GeSe (germanium selenide) in #11, keeping the GeS lattice by r2SCAN+rVV10 -> calculated band gap 0.0 eV [observed: unstrained GeSe (orthorhombic, Pnma): band gap = 1.1 eV (indirect)]